First-principles data

With rev-vdW-DF2, we obtain for adsorbed OCHNCH(O)CO on Cu(111) (remark: some starts fell apart, so it may be short-lived) a net Bader charge on the adsorbate of -1.21 e, a work function change on adsorption (one adsorbate per 0.9 nm²) of -0.08 eV and a highest harmonic wavenumber of the adsorbate of 2935 cm-1.

With LAK on r²SCAN geometries, we obtain for an H atom (neighbours Ga at 1.63 Å (which has 3 O), In at 2.19 Å (4 O); nearest O at 2.57 and 2.79 Å) at an O vacancy holding one H (charge 0; as H on metal; the missing O was bonded to 1 In and 2 Ga; nearest metals In at 1.9 Å, Ga at 2.0 Å, Ga at 2.3 Å, Ga at 3.2 Å and Ga at 3.6 Å) in amorphous indium-gallium oxide (1:5 In:Ga) (remark: not checked against measurements; a learned potential made the glass; this form is never the stable one in HSE06) an isotropic ¹H hyperfine coupling of 159 MHz, a principal ¹H hyperfine value (smallest in size) of 150 MHz, a principal ¹H hyperfine value (middle in size) of 151 MHz and a principal ¹H hyperfine value (largest in size) of 174 MHz.